Calculated properties

ordered BiTa0.5Nb0.5O4 [P2, monoclinic] / r²SCANh / calculated E_gap 3.41 eV
ordered GaSe0.375S0.625 [P3m1, trigonal], neutral sulfur vacancy defect (site 2 of 5), 48-atom cell, from the pure elements / MACE-MPA-0+D3(BJ) (machine-learned potential) / formation energy E_f 2.94 eV
Mn6N [C2/m, monoclinic], neutral manganese-on-nitrogen antisite, 28-atom cell / r²SCAN / density of states within about 0.4 eV of the Fermi energy 1.074 states/eV per atom
WPt2Cu [P4/mmm, tetragonal] / DFT-LDA / density of states within about 0.2 eV of the Fermi energy 0.450 states/eV per atom / mean carrier speed at the Fermi energy 5.811 10⁵ m/s
BaPtPdAl2 [Cmme, orthorhombic], barium-site strontium, 1 in 6 / N12 (remark: doubtful: it includes the strain energy of another functional's geometry) / energy of substitution -0.31 eV
La3Al4GaSnO14 [C2, monoclinic] / r²SCANh (remark: doubtful: it includes the strain energy of another functional's geometry) / mixing energy relative to La3Ga5SnO14 and La3Al5SnO14 in the P321 structure -1.033 meV per atom
YHf4Co5 [P4/mmm, tetragonal] / MACE-MPA-0 (machine-learned potential) / compression modulus 124 GPa
Rb2MnCu2Te4(001) [C2/m, monoclinic], 9.6 Å film / HSE / net magnetic moment μ 0.39 μ_B/atom
Mg2ZrO4(010) [C2/m, monoclinic], 5.0 Å film / MVS / valence band maximum below the vacuum level 4.00 eV
MgCu4In [F-43m], Fe substituting for Cu, 1 in 16 / HSE / energy of substitution 0.61 eV
Nb2NiPt [C2/m, monoclinic] / r²SCAN / formation energy -0.40 eV atom⁻¹
Ti2Rh9Zn [P4/mmm], neutral Rh-on-Ti antisite, 48-atom cell, from the pure elements / PET-OMAD-S (machine-learned potential) / formation energy E_f 2.61 eV
PtPdZn4(100) [C2/m, monoclinic], 12.2 Å film / N12 (remark: doubtful: it includes the strain energy of another functional's geometry) / surface energy per unit area 1.07 J m-2
Y4Rh3Pd [P4/mmm], neutral Rh vacancy (site 1 of 3), 32-atom cell, from the pure elements / r²SCAN / formation energy E_f 1.65 eV
V3As2 [P4/m, tetragonal], arsenic-site bismuth (8-fold site), 1 in 16 / r²SCAN (remark: doubtful) / unit-cell edge length a 9.542 Å / c-axis lattice parameter 3.375 Å / average bond length at the dopant site (8 nearest neighbors) 2.777 Å / volume change per atom 1.928 %
GaAl4B3N8 [Cm, monoclinic] / HSE / calculated largest Eg near the Fermi energy 5.532 eV / calculated occupied-unoccupied gap 5.532 eV
AuCu3 [I4/mmm, tetragonal], copper-site lithium (site 1 of 2), 1 in 24 / r²SCAN+SOC / density of states within about 0.4 eV of the Fermi energy 0.287 states/eV per atom
NbW2ReSe8 [Imm2, orthorhombic], neutral tungsten vacancy defect, 24-atom cell, from the pure elements / r²SCAN+D3(BJ) / formation energy E_f 4.74 eV
ordered MgGe0.5Si0.5N2 [Pmn21, orthorhombic] / r²SCAN / V/N 11.1 Å3/atom
VRh [P4/mmm], (110) surface, 9.5 Å film / HSE / density of states within about 0.2 eV of the Fermi energy 0.732 states/eV per atom
ZrNiSi [I4/mmm, tetragonal] / r²SCAN / V/N 15.1 Å3/atom
Tl2CdSe2 [Pbam, orthorhombic] / PET-MAD-S 1.6 (machine-learned potential) / highest phonon frequency at q = 0 for the cell used in the calculation 266.6 cm⁻¹
TiNb3 [Fm-3m, cubic], neutral niobium vacancy defect (next to 8 Nb), 32-atom cell / GGA-PBEsol / density of states within about 0.4 eV of the Fermi energy 1.343 states/eV per atom
Nb5WMn4(101) [P4/mmm, tetragonal], 6.0 Å film / GGA-PBEsol (remark: doubtful: the cells may be in different spin or electronic states, so their differences needn't come from the stated change) / density of states within about 0.2 eV of the Fermi energy 1.078 states/eV per atom
Ti6BP2(10-10) [P-62m, hexagonal], 11.3 Å film / BLYP / workfunction 2.92 eV
LaIrAl3(100) [I4mm, tetragonal], 8.6 Å film / r²SCAN+D3(BJ) / workfunction 3.86 eV
Ti2Ga3(110) [P4/m, tetragonal], 13.2 Å film / r²SCAN+SOC / workfunction 3.76 eV
AuCr4GaS8 [F-43m, cubic], neutral chromium vacancy defect, 28-atom cell, from the pure elements / r²SCAN+rVV10 (remark: not the ground state) / formation energy E_f 4.41 eV
SnC5Si2 [I-4, tetragonal] / r²SCAN / c33 414.2 GPa / c44 223.5 GPa / Voigt-Reuss-Hill Poisson ratio ν_VRH 0.177 / Vickers hardness HV from an empirical formula 27.81 GPa / longitudinal wave velocity of the polycrystalline aggregate 9.945 km/s / polycrystalline transverse sound velocity 6.227 km/s
NaLi2Nb3Rh3In3 [Imm2, orthorhombic] / r²SCAN / Voigt–Reuss–Hill shear modulus 64.84 GPa / E_Hill 168.9 GPa / mixing energy relative to LiNbRhIn and NaNbRhIn in the F-43m structure 5.692 meV per atom / Voigt-Reuss-Hill Poisson ratio ν_VRH 0.302 / longitudinal wave velocity of the polycrystalline aggregate 5.252 km/s / polycrystalline transverse sound velocity 2.796 km/s
Sr3TiSnO7 [I4mm, tetragonal] / r²SCAN / unit-cell edge length a 3.989 Å / c-axis lattice parameter 20.48 Å / density 5.516 g/cm³ / mean nearest-neighbour distance 2.125 Å / mean interatomic distance between titanium and its 6 nearest neighbouring atoms 1.977 Å
K2NaNbO4(100) [I-4, tetragonal], 11.4 Å film / HSE (remark: doubtful: it includes the strain energy of another functional's geometry) / surface energy per unit area 0.39 J m-2